Computed values

## VN (space group P-6m2, hexagonal), Ga hopping between interstitial positions
optB86b-vdW on r2SCAN geometries results
remark: not checked against measurements
migration barrier (in all three dimensions): 1.75 eV
solution energy at the highest saddle (against bulk Ga): 12.37 eV